Simulation summary

magnesium aluminate spinel [#227], As on the Al site, at the chemical-potential limit giving the lowest formation energy, Δμ(As) = 0 eV, Δμ(Al) = -5 eV (elemental references)
functional: r2SCAN with HSE06 band edges
remark: an unsure finite-size correction; not checked against measurements
defect formation energy at the valence band maximum (q = -3): 21.46 eV
defect formation energy at the valence band maximum (q = -4): 28.32 eV

amorphous Ga-Zn-O with Ga:Zn = 5:1, 14 non-hydroxyl O atoms (those within 4 Å of the defect) at interstitial H (charge +1; as a hydroxyl; nearest metals Zn at 2.4 Å, Ga at 2.6 Å, Ga at 2.6 Å, Zn at 2.8 Å and Zn at 2.8 Å)
functional: r2SCAN meta-GGA
remark: not checked against measurements; a learned potential made the glass; without the cell's charged background, about 0.2 eV higher per unit of positive charge
mean O 1s ΔBE (initial state, same atoms, defective minus defect-free): 0.16 eV

cubic boron nitride, interstitial As atom, charge state -1, free-carrier scattering neglected
functional: r2SCAN + T-matrix and Boltzmann transport
remark: this method missed its lab check on dopants that give free carriers; the defect's scattering is probably a little low
lattice heat conductivity for 1 × 10¹⁷ defects per cubic centimetre at room temperature: 809 W/(m K)
300 K lattice thermal conductivity at a defect density of 1E18 cm-3: 767 W/(m K)
lattice thermal conductivity at room temperature for a defect concentration of 1 × 10¹⁹ cm⁻³: 577 W/(m K)
phononic thermal conductivity at room temperature with 1 × 10²⁰ defects per cubic centimeter: 257 W/(m K)

Nb substituting for one Ti atom at a depth of 4.7 Å in Si-terminated C54 TiSi₂(111), unit cell with a < b < c
functional: rev-vdW-DF2
remark: this method missed its lab check on pure metals; the clean surface is partly reconstructed; run without spin, though it may be magnetic
substitution energy of Nb for Ti relative to bulk Nb and bulk Ti: 0.09 eV

clean RuAl(110) slab, surface Ru atom (bonded to 6 Al and 4 Ru, and to C and Al of the adsorbate; 0.2 Å above the adsorbate-free surface's top heavy atom) beside intact adsorbed AlMe2Cl, adsorbed at an areal density of 1.00/nm²
functional: r2SCAN ΔSCF on r2SCAN+rVV10 geometries
remark: its lab check passed, but had no case like this; its calibration, in a metal, may not carry over; at best metastable, as a reacted form is lower
Ru 3d5/2 XPS peak position on a Fermi-referenced binding-energy scale calibrated with one measured line: 278.92 eV

scission of surface-bound Al(CH₃)₃Br into surface-bound Al(CH₃)₂Br and CH₃ on Mo(321)
functional: r2SCAN+rVV10//rev-vdW-DF2
remark: the same calculation in rev-vdW-DF2 missed its lab check; the saddle is mainly another motion than the bond's breaking
activation barrier relative to the adsorbed reactant: 0.20 eV

dissociation of CHOH* into COH* and H* on N-terminated ε-TaN(101̄1)
functional: rev-vdW-DF2
remark: not checked against measurements
reaction energy at infinite separation of the adsorbed species: -0.45 eV

2H-tungsten disulfide [#194], C on the S site next to an interstitial H atom, 2H polytype, at the measured lattice, charge -1, C3v symmetry, local vibrational mode: the 3rd highest of 4
functional: DFT (PBEsol)
harmonic frequency: 638 cm⁻¹